1. tetragonal CaCuAl6 in No. 123: MACE-MPA-0 (machine-learned potential) C44 39.39 GPa, Poisson's ratio (Voigt–Reuss–Hill average) 0.272, polycrystalline longitudinal sound velocity 6.415 km s⁻¹, transverse acoustic velocity v_T in polycrystalline form 3.591 km s⁻¹, Θ_D (elastic) 446.4 K
2. tetragonal InAl3As4 in No. 121: DFT (PBEsol) Γ-point frequency of the computational cell's topmost phonon branch 366.0 cm-1
3. rhombohedral Cd3ZnS4 in No. 160: PBE0+SOC calculated energy gap 2.87 eV
4. monoclinic Mg3La3AlGa2Si3 in No. 5: AM05 (remark: doubtful: it includes the strain energy of another functional's geometry) enthalpy of formation -0.41 eV/atom
5. GaCl2I in C2/m, at 4.5 GPa: DFT-LDA lowest q = 0 optical phonon frequency ν_opt (minus sign if imaginary) -33.65 cm-1
6. orthorhombic InGaP2 in No. 65: DFT (r2SCAN) total (electronic + ionic) dielectric constant 11.3
7. Bi3Tl3Se2STe3 in Cm: DFT-LDA mean atomic volume 29.9 Å^3/atom
8. BaSr2Mg in Fm-3m: vdW-DF3-opt2 lowest q = 0 optical phonon frequency ν_opt (minus sign if imaginary) 80.80 cm-1